First-principles data

crystal & space group & system & theory & remark & result \\
\hline
Pb$_{8}$S$_{7}$Se & Cmmm & neutral Pb self-interstitial, 32-atom supercell, referenced to the pure elements & PET-OMat-S (machine-learned potential) & - & formation energy 2.61 eV \\
Ru2CoAg & P3m1 & (11-20) surface, 5.4 Å film & DFT (r2SCAN) & doubtful & surface energy 2.27 J/m2 \\